Simulation summary

a shorted capacitor of wurtzite Zn0.67Mg0.33O (0001) between Nb-ended NbN(111) electrodes, 8 cation planes thick, ordered alloy with zigzag chains of the rarer cation, rock-salt NbN strained to fit the film, single domain, at the interface that the polarization points toward; r²SCAN+rVV10 (remark: not checked against measurements; an interface reacted; the film reconstructed here); area-normalised count of contacts from film oxygen to electrode niobium 14.7 per nm²; shortest O(film)–Nb(electrode) distance 2.08 Å; interatomic distance averaged over O(film)···Nb(electrode) contacts 2.17 Å; area-normalised count of contacts from film zinc to electrode niobium 22.0 per nm²; shortest Zn(film)–Nb(electrode) distance 2.74 Å; interatomic distance averaged over Zn(film)···Nb(electrode) contacts 2.87 Å
a-In–Ga–Zn–O with cation ratio In:Ga:Zn = 3:1:1, O atom (bonded to 4 In; 3.81 Å from the defect) at an O vacancy (charge +2; the missing O was bonded to 2 In, 1 Ga and 1 Zn; nearest metals Zn at 2.1 Å, In at 2.4 Å, Ga at 2.5 Å, In at 2.7 Å and Zn at 3.3 Å); LAK on r²SCAN geometries (remark: such values missed their lab check; a learned potential made the glass; includes a lasting rearrangement of the glass); ¹⁷O QCC (C_Q) -2.01 MHz
loss of one H atom from adsorbed CH3CHCHC to the Ni/Si-terminated NiSi(111) surface, leaving CH3CCHC* and H*; RPBE//rev-vdW-DF2; activation energy from the adsorbed reactant 0.84 eV
Al2O3 (amorphous), reaction Al-O + HBr → Al-Br + H-O of one molecule with one Al-O bond, min. found across such bonds; r²SCAN+rVV10 (remark: this method missed its lab check on reaction energies; a learned potential made the glass; the search is unsure in glasses with a metal; the attacked bond doesn't fully break); ΔE_rxn (vs. free molecule + empty glass, negative = favourable) -0.29 eV
*MoO2Cl2 + *Si → *MoO2Cl + *SiCl on Mo(321); optB88-vdW//rev-vdW-DF2 (remark: the same calculation in rev-vdW-DF2 missed its lab check); activation energy Ea (reference: reactants adsorbed separately) 1.15 eV
α-cristobalite SiO2(101) with 2.4 OSiMe3 and 2.4 OH per nm², etch step (*O)Si(CH3)3 + SF4(g) → (*O)SiF(CH3)2 + CH3(SF3)(g) (SF4 replacing CH3), 1.63 nm² cell; transition-state theory on r²SCAN+rVV10 (remark: this method missed its lab check on barriers; a lower path may exist); log10 of the rate in s⁻¹ at which a free site reacts over the barrier with the gas at 1 Torr, 25 °C -30.4; log10 of the rate in s⁻¹ at which a free site reacts over the barrier with the gas at 1 Torr, 250 °C -17.1; log10 of the rate in s⁻¹ at which a free site reacts over the barrier with the gas at 1 Torr, 600 °C -9.9; log10 of the rate constant (s⁻¹) from the adsorbed state at 25 °C -23.9; log10 of the rate constant (s⁻¹) from the adsorbed state at 250 °C -8.6; log10 of the rate constant (s⁻¹) from the adsorbed state at 600 °C -0.5
gaseous PBr3, name: phosphorus tribromide; ωB97M-V//ωB97X-D3(BJ); vertical ionisation energy (VIE) 9.86 eV
(110) face of silicon capped with hydrogen atoms, neutral Te atom on Si's site, in-plane supercell area 1.25 nm²; rev-vdW-DF2//r²SCAN+rVV10 (remark: r2SCAN+rVV10 missed its lab check); surface segregation energy from the 6th atomic layer, negative if favorable 0.96 eV; E(layer 3) − E(layer 6) 0.05 eV; segregation energy from the sixth to the fourth atomic layer, negative if favourable -0.02 eV; segregation energy from the sixth atomic layer to the top atomic layer, with that site's H gone to the gas as ½ H2 (negative if favourable) -1.24 eV